DFT results

hybrid DFT (HSE06) gives the Sc3CoIn3Ge2(10-10) surface (P-62m, #189) (12.1 Å film) a calculated electronic band gap of 0.00 eV.

r2SCAN+D3(BJ) gives Ta2W2Se7Te (Pm) a ΔHf of -0.69 eV per atom.

HISS gives the PdNi4(101) surface (I4/mmm, #139) (10.1 Å film) (remark: doubtful: it includes the strain energy of another functional's geometry) an E_surf of 0.00 J m-2.

DFT-PBEsol gives the Ti2TaMn(110) surface (P4/mmm, #123) (12.6 Å film) a calculated electronic band gap of 0.00 eV.

PET-OMat-S (machine-learned potential) predicts that Cu replacing Fe in L12-ordered Fe3Pt (1 in 24) has an energy of substitution of 0.02 eV.

r2SCAN+SOC gives a neutral Si vacancy (10-fold site) in Mo3Si4 (I4/mmm) (35-atom cell) a DOS within ~0.4 eV of EF of 0.311 states/eV per atom.

DFT (LDA) predicts that the LuMoO4Cl(010) surface (P-1, #2) (11.9 Å film) (remark: doubtful: it includes the strain energy of another functional's geometry) has an E_surf of 0.58 J m-2.

optB86b-vdW gives the L12-ordered CoPt3(111) surface (8.8 Å film) a calculated electronic band gap of 0.00 eV.